HfF<sub>4</sub>(-111) facet, reaction Hf* + 4 F* + Al(CH3)3(g) → Hf vacancy + HfF3(CH3)(g) + AlF(CH3)2(g) at a top Hf atom (originally bonded to 6 F), in-plane supercell area: 1.78 nm2
functional: HSE06-D3(BJ)//r²SCAN+rVV10
remark: r2SCAN+rVV10 missed its lab check on which materials etch
ΔE<sub>overall</sub> per atom removed: 2.90 eV

platinum dialuminide (Fm-3m), free-standing (110) nanofilm (thickness 1.25 nm), 6-atomic-layer-thick film
functional: RPBE on rescaled r²SCAN geometries
remark: not checked against measurements
E − E<sub>bulk</sub> per atom at 0 K: 0.211 eV per atom
surface excess energy based on nominal area at 0 K: 1.20 J m⁻²

GaAs(110) (clean surface), Ti atom (in Cl3Ti; bonded to 3 Cl, and to As of the surface) of the adsorbed product of the step TiCl4 → TiCl3* + Cl*, adsorbed at an areal density of 0.74/nm²
functional: r²SCAN on r²SCAN+rVV10 geometries
remark: the product may have lower forms; less sure, as electrons probably drifted into a level that the hole pulls down
final-state Bader charge of Ti, including the core-hole charge: 1.49 e
increase in the adsorbate's Bader electron population with the core hole (an overestimate of the charge transfer): 0.92

β-Si<sub>3</sub>N<sub>4</sub>(0001) with NH<sub>2</sub> and NH coverages of 6.0 and 6.0 nm⁻², etch step (*N)2(*NH)Si(SH) + HF(g) → (*N)2(*NH)SiF + H2S(g) (HF replacing SH), lateral cell size: 1.50 nm²
functional: HSE06-D3(BJ)//r²SCAN+rVV10 with a CCSD(T) cluster correction
remark: not checked against measurements
reactant adsorption energy (negative if bound): -0.67 eV

bulk BP (F-43m) in which Si substitutes for 3.12% of the B (N_Si = 1.3×10²¹ cm⁻³), periodic dopants in the neutral charge state, lattice vectors of the r2SCAN-relaxed undoped host, spin-orbit effects omitted
functional: HSE06 on r²SCAN geometries
remark: not checked against measurements
number of conduction electrons per impurity atom: 1
calculated bandgap of the undoped material: 1.961 eV

tetragonal rutile tin dioxide, Ga on the Sn site neighboring Al on the Sn site, charge -1, spin 1/2, about Cs symmetry, nucleus: Sn with 6 O at 2.06 to 2.10 Å, 3.69 Å from the atom with the most spin
functional: DD-PBE0 on HSE06 geometries
remark: the isotropic part lacks core polarization
isotropic component of the tin-119 hyperfine tensor: 14.8 MHz
¹¹⁹Sn dipolar hyperfine coupling T (A∥ = a<sub>iso</sub> + 2T): -0.44 MHz

adsorbate-free Y<sub>2</sub>O<sub>3</sub>(111) in the bixbyite structure, C atom (in C2H5O; bonded to 2 H, O and C) of reacted EtOH (split into C2H5O (on Y) and H (on O)), adsorbed at an areal density of 0.52/nm²
functional: PBEsol ΔSCF on r²SCAN+rVV10 geometries
remark: its lab check passed, but had no case like this; other products may be lower
E<sub>B</sub>(C 1s) (adsorbate-free surface E<sub>vac</sub> = 0, calibrated to one experimental line): 291.24 eV

nitrided SiO<sub>2</sub> on (110) silicon, Si atom (bonded to 1 O at 1.64 Å and 3 Si at 2.35 to 2.38 Å; bonded to the added O; 1.1 Å into the Si from the interface) at an N dangling bond (backed by two Si) with O in place of the N (charge 0; 0.1 Å into the amorphous SiO2 from the interface) in a stack
functional: r²SCAN ΔSCF on HSE06 geometries
remark: atoms' shifts narrowly missed their lab check; one small model of the interface; the frozen core made Si's shifts 12% too large in test molecules
Si 2p BE shift vs. the same atom without the defect: 0.45 eV

ruthenium substituting for copper at the coincidence interface between Al-terminated θ-CuAl<sub>2</sub>(001) and O-terminated α-quartz SiO<sub>2</sub>(0001), Γ = 1/1.08 atoms/nm², 3:5 interface supercell, twisted by 15°, SiO<sub>2</sub> lattice strained 3.5% and -0.4%
functional: RPBE
remark: the same calculation in r2SCAN missed its lab check; an idealized interface, with no sites tried inside the SiO2; the partner has distorted; the conductor would break within itself first; the fracture surfaces are metastable; the bare oxygen-rich face may have a lower form
Rice-Wang change in work of separation per solute atom, solute on the CuAl<sub>2</sub> fracture surface (negative if embrittling): 0.23 eV

MoCl<sub>5</sub> adsorbed at 3.2 N(CH<sub>3</sub>)<sub>2</sub> nm⁻² precoverage on the Si-terminated tetragonal MoSi<sub>2</sub>(112) surface, periodic surface cell of 1.24 square nanometres
functional: r²SCAN+rVV10//rev-vdW-DF2
remark: the same calculation in rev-vdW-DF2 missed its lab check on clean surfaces
E<sub>ad</sub> (negative = bound): -2.78 eV

antipolar o-Hf<sub>0.5</sub>Zr<sub>0.5</sub>O<sub>2</sub> (Pbca) with Sn substituted at 6.25% of the cation sites, -2% biaxial strain relative to the polar phase's (111) plane, lowest-energy orientation for this phase, one Hf<sub>15</sub>Zr<sub>15</sub>Sn<sub>2</sub>O<sub>64</sub> SQS cell
functional: LDA
remark: not checked against measurements
pseudocubic lattice parameter, shortest axis: 4.939 Å
intermediate pseudo-cubic cell parameter: 4.983 Å
longest pseudocubic axis: 5.155 Å

Bi3SbTe6 (R-3m), O on Te's site, an ordered alloy, on the 6c site with 3 Bi neighbours at a mean 3.07 Å
functional: HSE
nearest-neighbour O–Bi distance, charge state 0: 2.30 Å
distance of the O atom from the lattice site, charge 0: 1.25 Å

bare Co(0001) surface, ordered monolayer of the phosphonic acid C11H26NO3P (R-PO(OH)2 → RPO3H* + ½ H2, R = 11-aminoundecyl), 1-molecule cell, 3.81 molecules/nm²
functional: rev-vdW-DF2
remark: this kind of calculation missed its lab check
monolayer thickness (top atom of the uncoated surface to top atom of the molecules, excluding H): 12.4 Å

diamond cubic Si (Fd-3m), Br on Si's site, charge +2, 1 unpaired electron, no free-carrier scattering, 1e20 defects/cm³, 300 K, relaxation-time approximation
functional: r²SCAN + T-matrix and Boltzmann transport
remark: this method missed its lab check on dopants that give free carriers; leaves out scattering by the defect's spin or reorientation; rough, as an atom is too loosely held to be harmonic
phonon frequency at 50% cumulative lattice thermal conductivity: 1.9 THz
phonon MFP Λ at κ<sub>cum</sub>/κ<sub>L</sub> = 50%: 110 nm

B at the Σ5 symmetric tilt GB in bcc W with boundary plane (310) and tilt axis [001], at interstitial sites, 1.26 atoms nm⁻² of solute
functional: PBEsol + SOC + Landauer transport
remark: the same calculation in r2SCAN missed its lab check on pure metals' clean boundaries; may not be converged
ΔRA relative to the clean boundary: -0.020 fΩ m²
area-normalized resistance: 1.22 fΩ m²
mean electron reflection probability: 49.6 %
Landauer conductance divided by cross-sectional area: 0.4067 ×10¹⁵ S/m²

SiH3CH3 adsorbed on Si-terminated IrSi(011) (axes b < a < c) precovered with 8.9 Cl per nm², 1.57 nm² cell
functional: RPBE//rev-vdW-DF2
remark: the same calculation in rev-vdW-DF2 missed its lab check on clean surfaces; it may split as it lands
E<sub>ads</sub> − E<sub>ads</sub>(clean surface), positive if weaker: 0.00 eV